According to r2SCAN+rVV10, Fr2YInBr6 (Fm-3m) has an Y 4d PDOS per atom integrated over occupied states of 1.7, an In 5s PDOS per atom integrated over occupied states of 1.9, an occupied In 5s band centre relative to the VBM of -2.35 eV, an In 5p PDOS per atom integrated over occupied states of 0.9, a Br 4p PDOS per atom integrated over occupied states of 5.5 and an occupied Br 4p band centre relative to the VBM of -2.71 eV.